First-principles data

According to LDA, the (100) surface plane of PbCsBr₃ (Cmcm) (4.5 Å thick) has a conduction band minimum below the vacuum level of 3.23 eV. According to HSE06, the (010) surface plane of Cd₂CaCs₂S₄ (C2/m) (8.4 Å thick) has a conduction band minimum below the vacuum level of 2.37 eV. At the LDA level, the (0001) surface plane of Y₂Se₃ (R3̄c) (9.6 Å thick) shows a conduction band minimum below the vacuum level of 4.83 eV. At the HSE06 level, a neutral Ta vacancy in a sheet of MoTa₂S₅Se (36-atom supercell) (remark: doubtful) shows a conduction band minimum below the vacuum level of 5.64 eV. According to HSE06, the (010) surface plane of PdBa₂PH (P2₁/m) (4.4 Å thick) has a conduction band minimum below the vacuum level of 1.07 eV. According to HSE06, the (110) surface plane of ordered Cd₀.₅Hg₀.₅Te (I4̄2d) (9.2 Å thick) has a conduction band minimum below the vacuum level of 3.89 eV. According to HSE06, a nanosheet of GeI₂ (P6₃mc) (thickness of 2 layers) has a conduction band minimum below the vacuum level of 3.52 eV. At the BEEF-vdW level, the (100) surface of BaCaCdPAs (Cmc21) (8.7 Å film) shows a conduction band minimum below the vacuum level of 3.20 eV. At the HSE06 level, the (001) surface plane of Sc₂Te₃ (Fddd) (12.2 Å thick) shows a conduction band minimum below the vacuum level of 4.05 eV. According to HSE06, the (100) surface plane of TiZnBaSe₄ (P4/nbm) (4.1 Å thick) has a conduction band minimum below the vacuum level of 3.16 eV. At the r2SCAN+D3(BJ) level, a sheet of Sn3Ge2S2Se8 (Cm) (1 layer) (remark: doubtful) shows a conduction band minimum below the vacuum level of 5.56 eV. According to HSE06, the (001) surface of Cd2CuP2O8 (P-1) (6.5 Å film) has a conduction band minimum below the vacuum level of 4.08 eV. At the HISS level, the (11-20) surface of RbK3Na2As2 (P3m1) (8.0 Å film) shows a conduction band minimum below the vacuum level of 2.19 eV. At the LDA level, a nanosheet of SnSe₅ (C2/m) (thickness of 4 layers) shows a conduction band minimum below the vacuum level of 5.59 eV. At the LDA level, the (100) surface of YSc4N5 (I4/m) (3.6 Å film) shows a conduction band minimum below the vacuum level of 2.93 eV. According to HSE12, the (100) surface plane of Ag₃PSe₄ (Pmn2₁) (7.8 Å thick) has a conduction band minimum below the vacuum level of 3.53 eV. At the r2SCAN+rVV10+SOC level, the (100) surface plane of CuCsSe (Cmcm) (8.2 Å thick) shows a conduction band minimum below the vacuum level of 2.26 eV. At the AM05 level, the (101̄1) surface plane of quartz-type GeO₂ (10.3 Å thick) shows a conduction band minimum below the vacuum level of 6.38 eV. According to HSE06, a sheet of In2Sb4Se4Te5 (remark: doubtful) has a conduction band minimum below the vacuum level of 4.68 eV. At the HSE06 level, the (100) surface plane of TcCoSr₂O₆ (I4/m) (5.5 Å thick) (remark: not the ground state) shows a conduction band minimum below the vacuum level of 3.54 eV. According to LDA, the (001) surface plane of α-Mg₂C₃ (3.7 Å thick) has a conduction band minimum below the vacuum level of 2.63 eV. At the PBEsol level, the (110) surface plane of CaLi₂I₄ (C2/m) (4.3 Å thick) shows a conduction band minimum below the vacuum level of 2.65 eV. At the HSE06 level, the (112̄0) surface plane of RhNaS₂ (P3̄m1) (10.8 Å thick) shows a conduction band minimum below the vacuum level of 4.02 eV. According to PBEsol, S substituting for Te (3-fold site) in a sheet of Sb₂Te₃ (1 out of 36) has a conduction band minimum below the vacuum level of 4.36 eV. According to PBEsol, the (100) surface plane of HgNaPS₄ (I4̄) (9.5 Å thick) (remark: doubtful: the cells may differ in a second way, such as a distortion that only some of them made, so their differences needn't come from the stated change) has a conduction band minimum below the vacuum level of 3.31 eV. According to PBEsol, the (101̄1) surface plane of TiSrO₃ (R3̄) (8.9 Å thick) has a conduction band minimum below the vacuum level of 1.12 eV. As measured, TiSrO3 (Pm-3m) has an electron affinity of 3.9 eV. At the r²SCAN level, the (010) surface plane of HgPb₂S₂I₂ (C2/m) (6.6 Å thick) shows a conduction band minimum below the vacuum level of 3.67 eV. According to sX-LDA, the (112̄0) surface plane of BiCsSTe (R3m) (10.9 Å thick) has a conduction band minimum below the vacuum level of 2.77 eV. At the vdW-DF3-opt1 level, the (010) surface plane of ordered In₀.₆Al₀.₄P (Cm) (8.1 Å thick) shows a conduction band minimum below the vacuum level of 4.18 eV. At the optPBE-vdW level, a nanosheet of ordered Hf₀.₆Zr₀.₂Ti₀.₂Se₂ shows a conduction band minimum below the vacuum level of 5.43 eV. According to r²SCAN, a film, in (100) orientation, of ordered Cd₀.₆Zn₀.₄S (≈8-Å-thick layer, film plane {110} in the underlying cubic frame, outermost S exchanged for Te) has a conduction band minimum below the vacuum level of 3.53 eV. At the LDA level, the (001) surface plane of NaP (P2₁2₁2₁) (15.1 Å thick) shows a conduction band minimum below the vacuum level of 1.76 eV.